{"formula": "CdHg3S4", "sg": "Pmn2_1", "case": "Bi_Cd center, 1-in-4 replacement", "xc": "PBEsol", "substitution energy [eV]": 1.6}
{"formula": "Mg2Cd2Zn4Te3Se5", "sg": "Pm", "xc": "GW (G0W0 from r2SCAN)", "theoretical band-gap energy [eV]": 1.6}
{"formula": "Hf2ZrSn2Se10", "sg": "P-1", "case": "S_Se center (next to 1 Hf and 2 Sn), 1-in-20 replacement", "xc": "r2SCAN+D3(BJ)-ATM", "theoretical electronic gap between occupied and empty levels [eV]": 0.180}
{"formula": "KIrS2", "case": "(11-20)-oriented slab, thickness t ≈ 11 Å (ordered-cell indices), Cs substitution at the outermost K sites", "xc": "WC", "E_vac − E_CBM [eV]": 2.2}
{"formula": "W2RuNi", "sg": "I4/mmm", "xc": "PBEsol", "remark": "without LO-TO splitting", "highest Γ-point phonon frequency [cm^-1]": 253}
{"formula": "(0 1 0) Cd5S2Se2Te surface", "sg": "Cm", "case": "8.6 Å thick film", "xc": "SCAN+rVV10", "remark": "doubtful: it includes the strain energy of another functional's geometry", "surface energy [J/m²]": 0.4}
{"formula": "(11-20) Cd2ZnSe3 surface", "sg": "P3m1", "case": "4.2 Å thick film", "xc": "PBEsol", "surface energy [J/m²]": 0.3}
{"formula": "Ga6P5Sb", "sg": "Cm", "case": "In substituting for Ga (site 1 of 4), 1 in 18", "xc": "HSE06", "substitution energy [eV]": 0.3}
{"formula": "PtPd5", "sg": "P-6m2", "xc": "HSE06", "theoretical band-gap energy [eV]": 0.0}
{"formula": "KH4F5", "sg": "I4_1/a", "case": "Se_F center (3-fold site), 1-in-20 replacement", "xc": "HSE06", "substitution energy [eV]": 5.1}
{"formula": "TiMoSi", "sg": "Pnma", "case": "neutral Mo_Ti center, supercell size: 24 atoms, reference: pure elements", "xc": "vdW-DF-C09", "remark": "doubtful: it includes the strain energy of another functional's geometry", "formation energy E_f [eV]": 1.3}
{"formula": "(11-20) CaZnPb surface", "sg": "P6_3mc", "case": "11.8 Å thick film", "xc": "r2SCAN", "theoretical band-gap energy [eV]": 0.0}
{"formula": "Cd3Zn3Se2Te4", "sg": "P3m1", "case": "Ga_Cd center (site 1 of 3), 1-in-12 replacement", "xc": "LDA", "remark": "doubtful: it includes the strain energy of another functional's geometry", "substitution energy [eV]": 0.5}
{"formula": "VMnIr2", "sg": "P4/mmm", "case": "Ru substituting for Ir, 1 in 16", "xc": "r2SCAN+rVV10", "remark": "doubtful: it includes the strain energy of another functional's geometry", "substitution energy [eV]": 0.7}
{"formula": "(0 0 1) Au3Ga2Al surface", "sg": "Pmmn", "case": "15.7 Å thick film", "xc": "HSE06", "workfunction [eV]": 4.2}
{"formula": "Ta2Pd9Te", "sg": "P4/mmm", "case": "neutral Pd_Ta center, 24 atoms/cell", "xc": "r2SCAN", "average nearest-neighbor outward relaxation at the defect site [Å]": 0.026, "greatest distance moved by any host atom [Å]": 0.334}